Computed values

formula & method & net magnetic moment μ [μB/atom] \\
\hline
brownmillerite (tetracalcium aluminoferrite) & r2SCAN+U & 0.0 \\